Calculated properties

r2SCAN molecular dynamics predicts that the recoil ejection of W from the surface of W(110) without adsorbates (kick along the outward normal to the W atom, which has 10 W-W bonds to the surface and is outermost, 0.85 nm² cell at 0 K) (remark: not checked against measurements; the free atom's calculated spin isn't the real one's) has an estimated final outward KE of ejected W following a recoil of 11.18 eV of 0.52 eV and an estimated final outward KE of ejected W following a recoil of 14.48 eV of 3.88 eV.